Formula  Symmetry  System  Method  Remark  Result
amorphous InGaO_x (In/Ga = 1/5)  -  O atom (neighbours Ga at 1.83 Å (which has 3 O), Ga at 1.89 Å (5 O), Ga at 1.99 Å (5 O); 2.93 Å from the defect) at an O vacancy (charge +1; the missing O was bonded to 3 Ga; nearest metals Ga at 1.8 Å, Ga at 1.8 Å, Ga at 2.1 Å, Ga at 3.6 Å and Ga at 3.7 Å)  HSE06 on r²SCAN geometries  a learned potential made the glass; this form is never the stable one in HSE06  s-like net spin within the atom's PAW radius 0.006 electrons; n_p↑ − n_p↓ within the atomic PAW sphere 0.055 electrons
6-atom rhodium cluster on the α-cristobalite SiO2(101) surface functionalized with 4.9 Si-CH3 groups/nm²  -  most favorable adsorption geometry found, cluster unreacted with the surface  HSE06+D3(BJ)//r²SCAN+rVV10  the same calculation in r2SCAN+rVV10 missed its lab check; an atom lies within the surface; rests on an intact structure that is metastable against reacting with the surface  energy released per atom when isolated adatoms aggregate into the cluster (positive if exothermic) 1.27 eV
CH3C(CH)(CH3)NH2(a) → CH3C(C)(CH3)NH2(a) + H(a) on the Ni(111) facet  -  -  rev-vdW-DF2  this method missed its lab check  reaction barrier measured from the adsorbed reactant 0.38 eV
InGaZnO4 with an amorphous structure  -  O atom (bonded to 1 In and 2 Ga; 3.46 Å from the defect) at an O vacancy holding one H (charge -1; as H on metal; the missing O was bonded to 2 In and 1 Ga; nearest metals Ga at 2.1 Å, Ga at 2.3 Å, In at 2.6 Å, In at 2.8 Å and In at 3.5 Å)  LAK on r²SCAN geometries  such values missed their lab check; a learned potential made the glass; it may ionize in a larger cell; metals trap two of the electrons, and in HSE06 such forms are almost never as stable as charge +1  ¹⁷O quadrupole coupling C_Q (eQV_zz/h) 4.21 MHz
free-standing brookite TiO2 nanosheet with (001) faces and 4 cation layers  -  indices defined for lattice constants 9.2, 5.4, 5.1 Å, nothing adsorbed  PBEsol on r²SCAN+rVV10 geometries  not checked against measurements; these methods wrongly put other TiO2 phases below rutile  energy above the bulk P42/mnm rutile phase 376.4 meV per cation; energy of the bulk counterpart above bulk rutile (P42/mnm) -41.9 meV per cation
the reaction CNH* → CN* + H* on Si-terminated C54-TiSi2(111)  -  -  RPBE//rev-vdW-DF2  the surface itself rearranges  reaction barrier measured from the adsorbed reactant 0.96 eV
gas-phase addition of H2 to MoO2Cl2 to form Mo(OH)2Cl2  -  -  PW6B95-D3(BJ)//ωB97X-D3(BJ)  not checked against measurements  ΔH_r(T = 298 K) 13.1 kJ/mol
gaseous Rh(Me-amd)(cod)  -  name: (1,5-cyclooctadiene)(N,N'-dimethylacetamidinato)rhodium  ωB97X-D3(BJ)  -  q_Hirshfeld(Rh) 0.33 e; Hirshfeld charge on the N,N'-dimethylacetamidinato ligand -0.18 e; Hirshfeld charge on the 1,5-cyclooctadiene ligand -0.15 e
rutile GeO2  P42/mnm  Nb on Ge's site, charge +1, atom: Ge with 6 O at 1.85 to 1.91 Å, 2.9 Å from the defect  PBEsol ΔSCF on r²SCAN geometries  such values missed their lab check  Ge 2p XPS chemical shift relative to the defect-free host 0.38 eV
clean monoclinic HfO2(-111) surface  -  surface Hf atom (bonded to 6 O, and to Cl of the adsorbate; 1.2 Å below the adsorbate-free surface's top heavy atom; one of 2 alike) beside the adsorbed product of the step HfCl3* → HfCl2* + Cl* (earlier: HfCl4 dissociates at its bond to Cl), 0.76 nm⁻² coverage  PBEsol ΔSCF on r²SCAN+rVV10 geometries  its lab check passed, but had no case like this; its calibration, in a metal, may not carry over; the product may have lower forms; less sure for a transition metal in a compound  Hf 4f7/2 XPS peak position on a binding-energy scale zeroed at the adsorbate-free surface's vacuum level and calibrated with one measured line 21.38 eV
GeF(NH2)2⁻(g) → GeF(NH2)⁻(g) + NH2(g)  -  -  ωB97M-V//ωB97X-D3(BJ)  not checked against measurements  energy change on dissociation at 0 K 3.40 eV
reaction Ta((CH3)3CN)(N(CH3)2)3* → Ta(N(CH3)2)3* + (CH3)3CN* on Si-terminated TaSi2(10-12)  -  -  harmonic transition-state theory on rev-vdW-DF2  this method missed its lab check on barriers  log₁₀ of the forward rate constant k_f (s⁻¹) at 200 °C 0.6; log₁₀ of the forward rate constant k_f (s⁻¹) at 300 °C 2.6; log₁₀ of the forward rate constant k_f (s⁻¹) at 400 °C 4.0; lg(k_rev/s⁻¹) at 300 °C, site-normalised, unit coverages -10.6; common logarithm of the reaction probability per molecule striking the surface from the gas at 300 °C -0.6